crystal & space group & theory & calculated electronic band gap [eV] \\
\hline
ordered ZnSe0.125Te0.875 & Pmm2 & HSE06 & 2.00 \\